Computed values

compound & symmetry & case & functional & remark & formation energy [eV] \\
\hline
GeSi5N8 & #6 & neutral Ge self-interstitial (Ge_i), 28-atom supercell, referenced to the pure elements & DFT (LDA) & doubtful: it includes the strain energy of another functional's geometry & 4.95 \\